DFT results

According to one-shot HSE06 on r²SCAN+rVV10 orbitals and geometries, an isolated slab with 4 metal-atom layers built from bulk non-polar Pbcn Hf0.5Zr0.5O2 in the (110) orientation (hkl relative to a 5.0 Å × 5.7 Å × 5.2 Å cell, alternating Hf and Zr cation planes, each surface covered with 3 H2O per 39 Å² cell) (remark: not checked against measurements; it may have no barrier to the lower form; some molecules are loosely bound and turn easily; sensitive to the arrangement of H; only metastable; the k-mesh can miss a band edge) has an ionisation energy (face with the higher vacuum level) of 8.11 eV, an ionisation energy (face with the lower vacuum level) of 7.55 eV, an electron affinity (face with the higher vacuum level) of 1.71 eV, an electron affinity (face with the lower vacuum level) of 1.15 eV and a computed band gap (counting any surface states) of 6.40 eV. At the HSE06 on r²SCAN+rVV10 geometries level, an isolated slab with 2 metal-atom layers built from bulk ferroelectric Pca21 HfO2 in the (010) orientation (polar axis ∥ c, surface O-to-F exchange (2 F per O) at a coverage of 2 exchanged O per 26 Å² on each face) (remark: this method missed its lab check; it may have no barrier to the lower form; only metastable; the k-mesh can miss a band edge) shows an ionisation energy (from the bulk band edge, mean of both faces) of 10.95 eV.